[DFT (r2SCAN)] ordered Ba0.5Sr0.5Hf0.5Ti0.5O3 (Pmmm, no. 47), ε_biax = -1% in the (100) plane: average electron effective mass = 0.70 m_e